Computed values

The etch step (*O)2SiF(OH) + HF(g) + H2O(g) → (*O)SiF2(OH) + *OH + H2O(g) (HF breaking the Si-O back bond, with H2O as the proton's relay) on α-quartz SiO₂(0001) with 9.7 geminal OH groups per nm² (1.44 nm² surface cell) was studied in ωB97M-V//r2SCAN+rVV10 (remark: not checked against measurements; a better way to the gas may need less), where its desorption energy of the product molecule equals 0.54 eV.